Computed values

- trigonal ordered PbSi0.5Ge1.5 [No. 156]: PET-MAD-S 1.6 (machine-learned potential) formation energy per atom 0.3 eV per atom
- orthorhombic Al3P2As [No. 21]: LDA formation energy per atom -0.6 eV per atom